- interstitial B in the Al(111) subsurface, 2.0 B atoms/nm², most stable site 2.15 to 4.3 Å deep: rev-vdW-DF2 (remark: this method missed its lab check on pure metals; reference state: a whole plane shifted sideways, so it may depend on the slab's size) energy referenced to boron adsorbed on the surface -0.16 eV
- interstitial B in the subsurface of Co/Si-terminated CoSi(100), 1.3 B atoms/nm², most stable site 2.15 to 4.3 Å deep: RPBE on rescaled rev-vdW-DF2 geometries (remark: the same calculation in rev-vdW-DF2 missed its lab check on pure metals; metastable, as a structure with a displaced host atom lies lower; reference state: run without spin, though it may be magnetic) energy referenced to boron adsorbed on the surface 1.04 eV